Crystal	Symmetry	Case	Method	Result
CsZnInCl₆	P312, No. 149	neutral vacant Cl site (Va_{Cl}), 27-atom supercell	r²SCAN	theoretical widest gap near the Fermi level 2.056 eV; theoretical gap between filled and empty levels 0.916 eV
Fr₂AsOF₅	I4mm, No. 107	-	SCAN	electron effective mass 0.64 m_e
MgTi2Ga2	P4/mbm	-	r²SCAN	lattice constant a 6.952 Å; lattice constant c 3.483 Å; density 5.120 g/cm³; mean distance to the nearest neighbour 2.578 Å; shortest distance between two atoms 2.445 Å
Ba₂In₂AsP	Pmn2₁, No. 31	-	r²SCAN	density of states within about 0.4 eV of the Fermi level 0.177 states/eV per atom; energy of mixing from BaInP and BaInAs in the Pnma structure 1.769 meV/atom